* amorphous InGaZnO4 (cooled at 3 K/ps), O atom (bonded to 1 Ga and 2 Zn; to 1 In, 1 Ga and 2 Zn without the defect; 3.30 Å from the defect) at an O vacancy (charge +2; the missing O was bonded to 2 In, 1 Ga and 1 Zn; nearest metals In at 2.3 Å, Zn at 2.4 Å, In at 2.4 Å, Ga at 2.7 Å and Zn at 3.2 Å): r2SCAN meta-GGA (remark: not checked against measurements; a learned potential made the glass; without the cell's charged background, about 0.2 eV higher per unit of positive charge; with the core hole its sign may differ) initial-state chemical shift of the O 1s binding energy from its mean in the defect-free film -0.15 eV, change in the atom's initial-state O 1s binding energy on introducing the defect -0.13 eV